Computed values

the reaction C2H5* → C2H4* + H* on Pt(111)
functional: optB88-vdW//rev-vdW-DF2
remark: not checked against measurements
ΔE_rxn (species adsorbed separately): -0.17 eV

clean (110) surface of tungsten, reaction RuCpEt(CO)2 → Ru(C5H5)Et(CO)* + CO* (RuCpEt(CO)2 = dicarbonyl(cyclopentadienyl)(ethyl)ruthenium), 1.13 nm² cell
functional: rev-vdW-DF2//r2SCAN+rVV10
remark: not checked against measurements
E(adsorbed products) − E(separated reactants): -4.41 eV

surface reaction SiH3SiH2SiH2* → SiH3SiH2* + SiH2* on the Si termination of TiSi(210) indexed with b < c < a
functional: r2SCAN+rVV10//rev-vdW-DF2
remark: not checked against measurements; an adsorbate has partly split
ΔE_rxn (species adsorbed separately): -0.23 eV

Ru(0001) with a terrace F density of 1.0 per nm², etch step *RuF5 + *F → RuF6(g) (the Ru is an adatom, and takes F from the terrace), 1.01 nm² cell
functional: rev-vdW-DF2//r2SCAN+rVV10
remark: not checked against measurements; the open-shell product is less sure
net reaction energy after product desorption: 5.56 eV
energy cost of releasing the gaseous product from its lowest adsorbed form found: 4.15 eV

the reaction CH3C(CH2)OH* → CH3C(CH)OH* + H* on Mo(110)
functional: r2SCAN+rVV10//rev-vdW-DF2
remark: not checked against measurements
ΔE_rxn (species adsorbed separately): -0.62 eV

amorphous SiO2 surface bearing 4.1 OH groups per nm², reaction O-[C3H9Si]* + HfCp2Me2 → O-Hf(C5H5)2Me* + [C3H9Si]Me (HfCp2Me2 = bis(cyclopentadienyl)dimethylhafnium) at a full inhibitor layer of (dimethylamino)trimethylsilane (bound by SiMe3(NMe2) + H* → SiC3H9* + C2H7N; 2.8 per nm²), less one molecule per cell,, 1.45 nm² cell
functional: optB88-vdW//r2SCAN+rVV10
remark: not checked against measurements; one patch of a glass that a learned potential made; the slab has a lower form
E(adsorbed products) − E(separated reactants): -0.41 eV

conversion of adsorbed Mo(NH)F5 to adsorbed Mo(HF)NF4 on Mo/N-terminated β-Mo2N(001)
functional: rev-vdW-DF2
remark: this method puts whole depositions too far uphill
ΔE_rxn (species adsorbed separately): 0.68 eV

α-AlF3(01-12) + 1 AlF3, ligand transfer F* + BCl3 → Cl* + BFCl2, which hands Cl to the added Al atom (originally bonded to 5 F; already with 2 Cl in place of as many F), 1.92 nm² cell
functional: rev-vdW-DF2//r2SCAN+rVV10
remark: not checked against measurements; other bonds change too
reaction energy from the separated reactants to the adsorbed products, before desorption: 0.14 eV